Within anisotropic Eliashberg theory in r2SCAN, PrAgAs$_{2}$ (space group Pnma, orthorhombic) is found to have a superconducting temperature by anisotropic Eliashberg theory in r2SCAN of 0.1 K.